RPBE//r2SCAN+rVV10 gives the reaction PH2* + H* → PH* + H2(g) (elimination from an adsorbed fragment; the group's H leaves with the other site's H, and its P atom bonds to that site) at two neighbouring atoms of a step's edge (Si-PH2 and Si-H) on otherwise H-terminated Si(001)-(2×1) with nonrebonded SB steps (4.73 nm² simulation cell) (remark: not checked against measurements) an activation barrier of 2.24 eV and a reverse barrier (from the adsorbed products) of 1.27 eV.
rev-vdW-DF2//r2SCAN+rVV10 predicts that the reaction O-H* + Ru(PhEt)(Et-chd) → O-Ru(Et-chd)(PhEt·H)* (Ru(PhEt)(Et-chd) = (1-ethyl-1,4-cyclohexadiene)(ethylbenzene)ruthenium) on a-SiO2 with an OH site density of 4.1 sites/nm² (1.45 nm² periodic slab model) (remark: r2SCAN+rVV10 missed its lab check on barriers; a lower path may exist; an approximate top, which may be no true saddle; one patch of a glass that a learned potential made; the adsorbed and transition states count from slightly different forms of the surface; the slab has a lower form) has an activation barrier (from the adsorbed state) of 1.16 eV.
r2SCAN+rVV10 predicts that the reaction Br* + H* → HBr(g) (recombinative desorption) at the two atoms of the upper terrace's last dimer (Ge-Br and Ge-H) on otherwise H-passivated Si(001)-2×1 surface with rebonded SB steps (4.73 nm² simulation cell) (remark: this method missed its lab check on barriers; a lower path may exist; the saddle may be that of another motion) has an activation barrier of 2.07 eV, a reverse barrier (from the adsorbed products) of 0.01 eV and an overall barrier (largest rise from any state to a later one, desorption included) of 2.35 eV.